{"formula": "LaMgPd2Si2", "sg": "#164", "xc": "r2SCAN", "resistivity times mean free path along worst axis [×10⁻¹⁶ Ω m²]": 17.7}
{"formula": "C12H10Cl2N2", "sg": "#2", "xc": "r2SCAN+rVV10", "energy above hull [meV/atom]": 288, "cohesive energy [eV/atom]": 4.99, "density [g/cm³]": 1.64}
{"formula": "V2O3F", "sg": "#38", "xc": "r2SCAN+U", "hole mass (along c) [m_e]": 1.8, "hole mass (along b) [m_e]": 2.0, "hole mass (along a) [m_e]": 20}
{"formula": "BaScNi4P4", "sg": "#123", "xc": "r2SCAN", "resistivity times mean free path along worst axis [×10⁻¹⁶ Ω m²]": 24.0}
{"formula": "SmNiC2", "sg": "#38", "xc": "r2SCAN", "elastic constant (C11) [GPa]": 215, "elastic constant (C12) [GPa]": 77.2, "elastic constant (C13) [GPa]": 86.6, "elastic constant (C22) [GPa]": 366, "elastic constant (C23) [GPa]": 142, "elastic constant (C33) [GPa]": 311}
{"formula": "KBS2O8", "sg": "#130", "xc": "r2SCAN", "field gradient Vzz (K) [×10²¹ V/m²]": -0.25, "field gradient's asymmetry (K)": 0.00, "quadrupole coupling size (K) [MHz]": 0.358, "highest NQR line (K) [MHz]": 0.179, "field gradient Vzz (B) [×10²¹ V/m²]": -0.151, "field gradient's asymmetry (B)": 0.00}
{"formula": "TiNiRhGa", "sg": "#216", "xc": "r2SCAN", "reflectance (450 nm) [%]": 47, "reflectance (550 nm) [%]": 47, "reflectance (633 nm) [%]": 50, "reflectance (650 nm) [%]": 51}
{"formula": "Cs2CuH3", "sg": "#194", "xc": "r2SCAN+rVV10", "mean Bader charge (Cs) [e]": 0.77, "mean Bader charge (Cu) [e]": 0.12, "mean Bader charge (H) [e]": -0.55}
{"formula": "LaRuIn2", "sg": "#63", "xc": "r2SCAN", "nearest neighbours (La–Ru) [Å]": 2.40, "nearest neighbours (Ru–In) [Å]": 2.85}
{"formula": "Li2TiF6", "sg": "#136", "xc": "r2SCAN", "gap slope with pressure [meV/GPa]": 2.8, "calculated gap slope with log volume [eV]": -0.16, "calculated least direct gap slope with log volume [eV]": -0.16, "hydrostatic bulk modulus [GPa]": 57.1}
{"formula": "Y6Fe2Ga", "sg": "#71", "xc": "r2SCAN", "log moment slope with log volume": 1.12, "hydrostatic bulk modulus [GPa]": 54.2}
{"formula": "BaGa2O4", "sg": "P6322", "xc": "r2SCAN", "density [g/cm³]": 5.08}